Calculated properties

Formula & Space group & Theory & Surface energy γ [J/m²] \\
\hline
GaHfPd$_{2}$ (10-10) & P6$_{3}$/mmc & GGA-PBEsol & 1.94 \\